Q: What does DD-PBE0 on HSE06 geometries give for the B_Ge-V_Si associate in zinc-blende Si0.5Ge0.5 (#216) (an ordered alloy, charge 0, spin 1/2, about Cs symmetry, nucleus: Ge with 4 Si at 2.40 to 2.41 Å, 3.95 Å from the atom with the most spin, mean of 2 alike) (remark: the isotropic part lacks core polarization)?
A: The isotropic ⁷³Ge hyperfine constant is -10.4 MHz and the ⁷³Ge axial hyperfine parameter b (defined by A∥ = a + 2b) is -2.00 MHz.

Q: What does DD-PBE0 on HSE06 geometries give for the V_Ge-H_i associate in argutite (GeO2) (charge -2, spin 1/2, about Cs symmetry, nucleus: Ge with 6 O at 1.78 to 1.95 Å, 3.37 Å from the atom with the most spin, mean of 2 alike) (remark: the isotropic part lacks core polarization)?
A: The isotropic ⁷³Ge hyperfine constant is 0.84 MHz and the ⁷³Ge axial hyperfine parameter b (defined by A∥ = a + 2b) is -0.08 MHz.

Q: What does r²SCAN on HSE06 geometries give for N on Ge's site in diamond-cubic Ge (Fd-3m) (at the measured lattice, charge 0, spin 1/2, about C3v symmetry, nucleus: Ge with 4 Ge at 2.45 to 2.48 Å, 4.21 Å from the atom with the most spin, mean of 3 alike) (remark: probably depends on the cell's size; sensitive to the k-mesh; rough, as it's sensitive to the k-mesh; the isotropic part lacks core polarization)?
A: The isotropic ⁷³Ge hyperfine constant is -2.53 MHz and the ⁷³Ge axial hyperfine parameter b (defined by A∥ = a + 2b) is -0.50 MHz.

Q: What does DD-PBE0 on HSE06 geometries give for the Ge_Al-H_i associate in corundum (Al2O3) (charge +1, spin 1/2, about C1 symmetry, nucleus: Ge with 5 O at 1.82 to 2.14 Å, part of the defect and with the most spin) (remark: this charge is never the stable one; the isotropic part lacks core polarization)?
A: The isotropic ⁷³Ge hyperfine constant is -1443 MHz and the ⁷³Ge axial hyperfine parameter b (defined by A∥ = a + 2b) is -8.12 MHz.

Task: estimate the DD-PBE0 on HSE06 geometries result for the Ge_Ga-V_Ga associate in GaN (charge -1, spin 1/2, about Cs symmetry, nucleus: Ge with 4 N at 1.79 to 1.91 Å, part of the defect, 5.12 Å from the atom with the most spin) (remark: the isotropic part lacks core polarization).
Answer: isotropic ⁷³Ge hyperfine constant 0.14 MHz and ⁷³Ge axial hyperfine parameter b (defined by A∥ = a + 2b) -0.03 MHz

Task: estimate the PBEsol on HSE06 geometries result for Ge on Ga's site next to a vacancy of Ga in β-Ga2O3 (C2/m) (charge 0, spin 1, on the Ga site with 4 O at a mean 1.84 Å and the Ga site with 4 O at a mean 1.84 Å, about C2h symmetry, nucleus: Ge with 6 O at 1.90 to 1.93 Å, part of the defect, 3.72 Å from the atom with the most spin) (remark: the isotropic part lacks core polarization).
Answer: isotropic ⁷³Ge hyperfine constant 1.14 MHz and ⁷³Ge axial hyperfine parameter b (defined by A∥ = a + 2b) -0.05 MHz